(0001) Ag3BiCl6 surface [R-3, No. 148]; r2SCAN meta-GGA (remark: may be polar); surface energy 0.2 J/m2
CuIn4Nb5O20 [P2/c, No. 13]; r2SCAN meta-GGA; density 6.13 g/cm³; energy above competing phases 26 meV/atom; cohesive energy 5.79 eV/atom
(101) Bi4Ti3O12 surface [I4/mmm, No. 139]; HSE06, as a correction to r2SCAN (remark: a learned potential puts a cut that couldn't be used 0.13 J/m² lower; the crystal distorts in a learned potential); electron affinity by HSE06 3.18 eV; ionisation energy by HSE06 at the most stable face 5.95 eV
NaPt4Si4 [I422], no spin; r2SCAN meta-GGA; energy of formation -0.5 eV/atom
Al3MoO6 [P2_1/m, No. 11]; r2SCAN+U; bulk modulus 189 GPa
WNiPt [Imm2, No. 44]; r2SCAN meta-GGA; density 17.63 g/cm³; energy above competing phases 8 meV/atom; cohesive energy 6.31 eV/atom; states at Fermi level 0.54 per eV per atom
(001) BaPbS2 surface [I4_1/amd, No. 141]; r2SCAN+rVV10; surface energy 0.4 J/m2
Ba2HfTaO6 [P6_3/mmc, No. 194]; r2SCAN meta-GGA; volume 15 Å³/atom
AlSiCN [Pmn2_1, No. 31]; r2SCAN meta-GGA; volume 10 Å³/atom
CsGaS2-mC16 [C2/c, No. 15]; G₀W₀@r2SCAN; computed excess of the least direct gap over the band gap by G0W0, before the exciton 0.05 eV
LaAcN2 [Pc], no spin; r2SCAN+rVV10; volume 20 Å³/atom
Ge9Se16F4 [I-4]; G₀W₀@r2SCAN; computed band gap by G0W0 2.96 eV